First-principles data

## ordered Sr0.5Ca0.5Cu2As2 (P4mm, tetragonal)
DFT (r2SCAN) results
total solar absorptance of a smooth, flat surface: 48 %
−Re(ε)/Im(ε) at a wavelength of 800 nm: 0.79
power reflection coefficient at 800 nm: 57 %
light transmittance τ_v of a layer of thickness 10 nm under daylight illumination: 48 %
polarization-dependent reflectance difference (800 nm): 50 points

## Lu2CCl2 (R-3m, rhombohedral)
r2SCAN+D4, averaged at 300 K results
⟨m_h*⟩: 2.46 m₀

## I2O5 (iodine pentoxide) (C2, monoclinic)
DFT-PBEsol results
magnetic moment: 0.00 μB per atom

## CuHfTaS5 (P21/m, monoclinic)
r2SCAN+rVV10 results
V/N: 20.6 Å^3/atom

## LaCdIn (P-62m, hexagonal)
DFT (r2SCAN) results
calculated bandgap energy: 0.00 eV

## AcBO3 (P63mc, hexagonal)
DFT (r2SCAN) results
formation energy: -3.30 eV per atom

## LuZnSn (P63/mmc, hexagonal)
DFT (r2SCAN) results
V/N: 22.0 Å^3/atom

## Ir5Zn2B2As (P4/mbm)
DFT (r2SCAN) results
crystal density: 15.37 g/cm3
cohesive energy: 5.57 eV per atom
DOS at the Fermi level: 0.252 per eV per atom

## ThSiSe (I4/mmm)
r2SCAN+rVV10 results
calculated bandgap energy: 0.00 eV

## Cu2ZnSiTe4 (Pm)
r2SCAN+rVV10 results
magnetic moment: 0.00 μB per atom

## CH3NH3SnBr3 (Pm, monoclinic)
r2SCAN with spin-orbit coupling results
CBM Rashba splitting parameter calculated with r²SCAN: 1.47 eV Å
Rashba spin-orbit coupling strength at the top of the valence band in r2SCAN: 0.92 eV Å
valley splitting Δ_v of the valence band edge at the r²SCAN level: 0.000 meV

## SrPd2H3 (I4/mmm)
DFT (r2SCAN) results
magnetic moment: 0.00 μB per atom